We ran r2SCAN meta-GGA on oxygen vacancy near the a-HfO2/a-In3GaZn2O8 interface (0.5 Å into the amorphous In3GaZn2O8 from interface 2, total charge 0, reaction: the O vacancy + H2 → 2 H on its cations) (remark: one path at one site in one model; may include a change elsewhere in the stack; not checked against measurements) and found that its energy of the final state relative to the neutral site alone and H2 in the gas is 0.57 eV.

We ran r2SCAN with HSE06 band edges on the N_i defect in alpha-TeO2 (space group P41212) (remark: a lower state may be missing; such peaks were too low in GaN) and found that its emission peak if radiative (electron capture at charge +3) is 1.10 eV.

We ran HSE06 ΔSCF on a Hf atom (bonded to 6 O at 2.04 to 2.30 Å; 0.9 Å into the orthorhombic Hf0.5Zr0.5O2 from the interface) in a stack of o-Hf0.5Zr0.5O2(100)/a-SiO2 heterostructure (remark: atoms' shifts narrowly missed their lab check; one small model of the interface; the alloy is an ordered stand-in; the frozen core made Hf's shifts 21% too large in test molecules) and found that its core-level Hf 4f binding-energy shift (relative to the mean line inside the orthorhombic Hf0.5Zr0.5O2) is 0.60 eV.

When layered hexagonal GaN alloyed with Sc (50% of the cation sublattice), flat layers imposed (σ = 0, single SQS configuration, Ga24Sc24N48) is calculated with DFT (PBEsol), the lattice constant a is 3.520 Å and the lattice constant c is 4.488 Å.

We ran r2SCAN meta-GGA on an O atom (bonded to 2 In and 1 Ga; 3.20 Å from the defect) at an O vacancy holding two H (charge 0; as two H on metals; the missing O was bonded to 2 In and 2 Zn; nearest metals Zn at 2.1 Å, In at 2.2 Å, Zn at 2.6 Å, In at 3.2 Å and Ga at 3.4 Å) in amorphous InGaZnO4 with a low mass density of 5.24 g cm⁻³ (remark: not checked against measurements; a learned potential made the glass; includes a lasting rearrangement of the glass; with the core hole its sign may differ) and found that its initial-state O 1s binding-energy shift (relative to its element's mean in the defect-free film) is -0.18 eV and its initial-state O 1s binding-energy shift (relative to the same atom without the defect) is -0.19 eV.

When Ce-doped monoclinic Hf0.25Zr0.75O2 (P21/c) with 6.25% of cation sites substituted (σ = 0, single SQS configuration, Zr23Hf7Ce2O64) is calculated with r2SCAN+rVV10 (remark: not checked against measurements), the Hill bulk modulus is 163 GPa and the Hill shear modulus is 89 GPa.

When Co_2 cluster on the bare buckled-dimer Si(100) surface in its p(2×2) cell (best structure from the search, no reaction with the substrate) is calculated with r2SCAN+rVV10 (remark: this method missed its lab check; an atom lies within the surface; the flat form isn't level), the binding energy per atom against isolated adatoms (positive if bound) is -0.01 eV, the energy to detach one atom as an isolated adatom is -0.02 eV and the binding energy per atom against free atoms (positive if bound) is 3.84 eV.

We ran harmonic transition-state theory on RPBE//rev-vdW-DF2 on H transfer to the surface, BH2OC(CF3)(CHC(CF3)(O))* → BHOC(CF3)(CHC(CF3)(O))* + H*, on Ir(111) (remark: the saddle has no imaginary mode on a rigid slab; the barrier may be too low, as DFT didn't follow the whole path; the barrier may be far too high, as the path may not begin at the reactant's lowest pose) and found that its log10 of the backward rate constant in s⁻¹ (300 °C, per site at unit coverages) is 4.6 and its log10 of the reaction probability per collision from the gas (300 °C) is -11.5.

When a C atom (in C3H7AlO; bonded to 3 H and C; one of 2 alike) of the adsorbed product of the step O-AlMe(OiPr)* + H → O-Al(OiPr)* + CH4 (earlier: AlMe2(OiPr) monomer binds at O-H and loses Me as CH4) on hydroxylated α-cristobalite SiO2(101) (single silanols, 4.9 OH/nm²) (surface coverage 0.61 nm⁻²) is calculated with r2SCAN+rVV10 (remark: the product may have lower forms), the bond length C-H is 1.09 Å, the bond length C-C is 1.52 Å and the height above the adsorbate-free surface's top heavy atom is 1.4 Å.

We ran one-shot HSE06 on r2SCAN+rVV10 orbitals and geometries on an isolated slab with 8 metal-atom layers built from bulk P21/c ZrO2 in the (-101) orientation (per face and per 35 Å² cell: 3 O exchanged, each for 2 F) (remark: this method missed its lab check; the k-mesh can miss a band edge) and found that its ionisation energy (from the bulk band edge, mean of both faces) is 9.11 eV.

When La-doped wurtzite AlN with La on 16.7% of cation sites ((0001) epitaxial film, biaxial strain of -1%, alloy modelled by one Al40La8N48 SQS, spatially uniform P reversal passing through hexagonal BN-like layers) is calculated with DFT (PBEsol) (remark: the same calculation in r2SCAN+rVV10 missed its lab check; real films switch at far lower fields), the intrinsic coercive field from the path's steepest slope (forward) is 42.9 MV/cm and the intrinsic coercive field from the path's steepest slope (backward) is 43.2 MV/cm.

We ran r2SCAN+rVV10 on one H2O molecule on free-standing monolayer h-BN with a triangular nine-atom hole (six B and three N) whose 9 rim atoms each carry one H (remark: r2SCAN+rVV10 missed its lab check on the few such cases measured; the top lies outside the opening, and another way may avoid it; only a gas that has settled in a well meets a barrier) and found that its energy relative to the free gas (at the transition state for passing through) is -0.32 eV.

When an SnS-type monolayer of GeSe in its polar form (doped by two symmetric gates, carriers at 300 K, atoms held fixed) is calculated with r2SCAN+rVV10 (remark: not checked against measurements; rough if the carriers fill a light pocket), the Fermi level minus the valence band maximum with 10×10¹³ holes per cm² is -252 meV, the Fermi level minus the valence band maximum with 3×10¹³ holes per cm² is -100 meV, the Fermi level minus the valence band maximum with 1×10¹³ holes per cm² is -25 meV, the Fermi level minus the conduction band minimum with 1×10¹³ electrons per cm² is 20 meV and the Fermi level minus the conduction band minimum with 3×10¹³ electrons per cm² is 46 meV.

When the surface reaction HCOOH(ads) → COOH(ads) + H(ads) on Cp-covered Mo(110) (2.3 Cp nm⁻²) (in-plane cell area 1.75 nm²) is calculated with rev-vdW-DF2 (remark: this method missed its lab check on clean surfaces' barriers; the clean surface's cell may differ in width), the energy of the transition state less that on the clean surface, both relative to the gas is -0.05 eV.

We ran r2SCAN meta-GGA on an O atom (bonded to 1 In, 1 Ga and 1 Zn; 3.28 Å from the defect) at an O vacancy (charge 0; the missing O was bonded to 2 In and 2 Zn; nearest metals In at 1.6 Å, Zn at 1.8 Å, Zn at 2.1 Å, In at 2.3 Å and Ga at 3.7 Å) in In-Ga-Zn oxide (amorphous, 5:1:6 metal atomic ratio) (remark: not checked against measurements; a learned potential made the glass; with the core hole its sign may differ) and found that its initial-state O 1s binding-energy shift (relative to its element's mean in the defect-free film) is -0.35 eV and its initial-state O 1s binding-energy shift (relative to the same atom without the defect) is 0.21 eV.

We ran r2SCAN meta-GGA on a Si-centred dangling bond with mixed Si₂O back-bonding near SiO2 on Si-strained Si0.75Ge0.25(001) (0.7 Å into the Si0.75Ge0.25 from interface 2, total charge 0, reaction: Si-H → H in one of that atom's back bonds) (remark: one path at one site in one model; the same calculation in HSE06 missed its lab check) and found that its forward barrier is 1.85 eV.

We ran DFT (PBEsol) on H1 Ni1 Zr1 (space group Cmcm) (after r2SCAN structural relaxation, unit cell with a < c < b) and found that its ballistic conductance per area (across the (001) plane) is 0.793 ×10¹⁵ S/m², its ballistic conductance per area (across the (100) plane) is 0.909 ×10¹⁵ S/m², its ballistic conductance per area (across the (010) plane) is 0.375 ×10¹⁵ S/m², its ballistic conductance per area (across the (110) plane) is 0.873 ×10¹⁵ S/m², its ballistic conductance per area (across the (101) plane) is 0.867 ×10¹⁵ S/m² and its ballistic conductance per area (across the (011) plane) is 0.757 ×10¹⁵ S/m².

We ran DD-PBE0 on incorporated water (one molecule, as H2O or two hydroxyls) in amorphous In-Ga-Zn-O with [In]:[Ga]:[Zn] = 2:1:2 (at a site beside a void where it rests at charge 0 as two hydroxyls, with O bonded to In at 2.19 Å, Zn at 2.24 Å, In at 2.28 Å, and O bonded to Zn at 2.07 Å, Zn at 2.15 Å, In at 2.23 Å, Fermi level at the conduction band minimum, against water vapour) (remark: a learned potential made the glass; not checked against measurements, and a related check on crystals missed; without dispersion; one site in one model) and found that its formation energy (charge 0) is -0.59 eV.

When MoCl5 adsorbed on a full inhibitor layer of acetylacetone (enol) (bound by Hacac + OH* → C5H7O2* + H2O; 2.8 per nm²) on model of the native oxide film on cobalt, wurtzite CoO(0001) with bridging OH at a surface density of 5.7 nm⁻² (A = 1.40 nm² per cell) is calculated with rev-vdW-DF2//r2SCAN+rVV10 (remark: not checked against measurements; a surface atom is drawn up, over an unknown barrier; includes a rearrangement of the surface; its electronic state is in doubt; this method nearly closes the oxide's gap), the molecular adsorption energy (negative if bound) is -3.04 eV.

We ran r2SCAN+rVV10 on r2SCAN geometries on borosilicate glass (4 B : 15 Si) with a single K interstitial (Fermi energy at midgap) (remark: not checked against measurements; the glass is a bond-switching model) and found that its most stable charge state is 1 e.

We ran ωB97M-V/SMD//B3LYP-D4 on the first transition state in the aqueous oxidation of the Si-H bond of Si(OH)3-H by peracetic acid (3 further explicit waters, etchant at 1 mol/L, multistep oxidation; at this point: Si-O forms and H transfer) and found that its Si-H Wiberg bond order (bond to the leaving group) is 0.82, its intrinsic atomic orbital charge on the central Si is 1.64 e, its intrinsic atomic orbital charge on the leaving H is -0.23 e and its Si-O Wiberg bond order (forming bond) is 0.28.

We ran transition-state theory on rev-vdW-DF2//r2SCAN+rVV10 on RuO4 adsorbed on a full inhibitor layer of HCOOH (bound by HCOOH → CHO2* + ½ H2; 5.6 per nm²) on TiN(100) (clean surface) (1.78 nm² periodic slab, gas held at 10 Pa) (remark: not checked against measurements; its electronic state is in doubt; the adsorbed precursor is ionized, so this holds only at about one per cell; with estimated vibrations) and found that its log10 of the equilibrium fractional coverage by the intact molecule, ignoring reactions (250 °C) is -5.1.

We ran HSE06 hybrid DFT on interstitial O2 in an amorphous In–Ga–Zn oxide with atomic ratio In:Ga:Zn = 3:1:1 (site next to a void, relaxing at q = 0 to triplet O2 with no O–metal bonds, Fermi level at the CBM, referenced to gas-phase O2) (remark: a learned potential made the glass; not checked against measurements, and a related check on crystals missed; without dispersion; one site in one model) and found that its formation energy (charge -2) is 0.53 eV.

When a periodic stack of TiO2 and SnO2 (100) layers sharing one rutile lattice (3/1 cation-layer sequence, zero stress, sp. gr. P2) is calculated with r2SCAN+rVV10 (remark: not checked against measurements), the effective coordination number of Sn is 6, the largest displacement of Sn from its ideal site is 0.00 Å and the largest displacement of O from its ideal site is 0.08 Å.